Simulation summary

MnYCsCl6 in P-31c | DFT-r2SCAN | largest on-site spin moment: 4.535 μB | total energy with respect to the P312-ordered phase: -0.054 meV per atom
SnReS2Se2 in P-3m1 | DFT-HSE06 | largest on-site spin moment: 2.374 μB